Calculated properties

## PbSi$_3$CGe$_3$ (#38), cell parameters taken from SnSi$_3$CGe$_3$
DFT-LDA results
theoretical band gap: 0.0 eV